DFT results

At the DFT (PBE) level, SrCa2Cr6Ge6 (space group Immm, orthorhombic) shows a lattice constant a of 4.063 Å, a lattice constant b of 11.30 Å and a lattice constant c of 12.21 Å.